HSE06 gives orthorhombic SnTi3 a DOS within ~0.2 eV of E_F of 0.608 states/eV per atom.

rVV10 gives monoclinic Ca4TaNbN6 (calcium tantalum niobium nitride) in C2 a V/N of 13.3 A^3/atom.

LMBJ gives K3Bi3TeS2Se3 in Cm (remark: doubtful) a hole effective mass m_h* harmonically averaged over directions of 1.391 m_0.

HSE06 gives hexagonal CaZnGe (calcium zinc germanide) in P6_3mc (at 0.5 GPa) (remark: doubtful: it relaxed to a cell whose proportions differ from the given one's by over 8%) a DOS within ~0.2 eV of E_F of 0.103 states/eV per atom.